First-principles data

Task: estimate the DFT (PBEsol) result for Au3InSb2 (space group I4/mmm).
Answer: density of states within about 0.2 eV of the Fermi energy 0.424 states/eV per atom

Q: What does r²SCAN+SOC give for Y2CuAl3 (space group Cm)?
A: The density of states within about 0.2 eV of the Fermi energy is 0.595 states/eV per atom.

Task: estimate the optB86b-vdW result for La2CoGaSb (space group P4/mmm).
Answer: density of states within about 0.2 eV of the Fermi energy 0.506 states/eV per atom

Q: What does r2SCAN meta-GGA give for BaTaO3 (space group Pm-3m) (on the lattice of BaScO3)?
A: The density of states within about 0.2 eV of the Fermi energy is 0.259 states/eV per atom, the direction-averaged Drude plasma frequency is 4.613 eV and the ⟨ρλ⟩ (orientational average) is 15.72 10⁻¹⁶ Ω m².

Q: What does DFT (PBEsol) give for Pt3In (space group Cmmm)?
A: The density of states within about 0.2 eV of the Fermi energy is 0.635 states/eV per atom, the ⟨v_F⟩ is 4.232 10⁵ m/s, the direction-averaged Drude plasma frequency is 4.744 eV, the ⟨ρλ⟩ (orientational average) is 12.83 10⁻¹⁶ Ω m² and the relative energy vs. the Pm-3m polymorph is 86.33 meV atom⁻¹.

Task: estimate the r2SCAN meta-GGA result for LaCu2GaGe (space group I4mm).
Answer: density of states within about 0.2 eV of the Fermi energy 0.362 states/eV per atom, direction-averaged Drude plasma frequency 5.435 eV, ab-plane unscreened plasma frequency 5.101 eV, c-axis Drude plasma frequency 6.049 eV, ⟨ρλ⟩ (orientational average) 13.23 10⁻¹⁶ Ω m² and basal-plane resistivity scaling figure of merit (ρ_0λ) 14.49 10⁻¹⁶ Ω m²

Task: estimate the DFT (PBEsol) result for Al5N3As2 (space group R3m).
Answer: density of states within about 0.2 eV of the Fermi energy 0.267 states/eV per atom

Q: What does r²SCAN+SOC give for Zn3In (space group I4/mmm)?
A: The density of states within about 0.2 eV of the Fermi energy is 0.286 states/eV per atom.

Q: What does r²SCAN+D3(BJ) give for TaS2 (space group R-3m) (-2.4% (0001) biaxial strain, out-of-plane dimension fixed)?
A: The density of states within about 0.2 eV of the Fermi energy is 0.436 states/eV per atom, the ⟨v_F⟩ is 5.854 10⁵ m/s, the energy difference ΔE with respect to the unstrained lattice is 15.72 meV atom⁻¹ and the average in-plane stress (tensile positive) is -5.632 GPa.

Q: What does LDA+SOC give for alpha-ThSi2-type LaGe2 (space group I41/amd) (+1.5% uniaxial strain along [001]) (remark: doubtful)?
A: The density of states within about 0.2 eV of the Fermi energy is 0.383 states/eV per atom.

Task: estimate the DFT (PBEsol) result for Pt2RhCu5 (space group I4/mmm).
Answer: density of states within about 0.2 eV of the Fermi energy 0.860 states/eV per atom

Q: What does r2SCAN meta-GGA give for Zr2Mo3Al (space group R-3m) (on the lattice of Zr2V3Al)?
A: The density of states within about 0.2 eV of the Fermi energy is 0.738 states/eV per atom, the direction-averaged Drude plasma frequency is 5.341 eV, the ab-plane unscreened plasma frequency is 5.966 eV, the ⟨ρλ⟩ (orientational average) is 9.613 10⁻¹⁶ Ω m² and the basal-plane resistivity scaling figure of merit (ρ_0λ) is 7.765 10⁻¹⁶ Ω m².

Q: What does DFT-LDA give for RhCu2In (space group P4/mmm) (+2.4% uniaxial strain along [001], other dimensions held)?
A: The density of states within about 0.2 eV of the Fermi energy is 0.229 states/eV per atom, the ⟨v_F⟩ is 6.919 10⁵ m/s, the energy difference ΔE with respect to the unstrained lattice is 5.100 meV atom⁻¹ and the σ (uniaxial, tension positive) is 5.252 GPa.

Q: What does HSE06 hybrid DFT give for ZrSn2 (space group Fddd)?
A: The density of states within about 0.2 eV of the Fermi energy is 0.303 states/eV per atom.

Task: estimate the DFT (PBEsol) result for Nb2PtCu (space group I4/mmm).
Answer: density of states within about 0.2 eV of the Fermi energy 0.689 states/eV per atom, ⟨v_F⟩ 5.543 10⁵ m/s, polycrystalline shear modulus in the Voigt-Reuss-Hill approximation 77.05 GPa, Hill-averaged Young's modulus 206.5 GPa, elastic stiffness coefficient c11 251.7 GPa and elastic stiffness coefficient c12 207.0 GPa

Q: What does DFT-LDA give for Y2NS (space group P63/mmc) (on the lattice of Sc2NS)?
A: The density of states within about 0.2 eV of the Fermi energy is 0.285 states/eV per atom.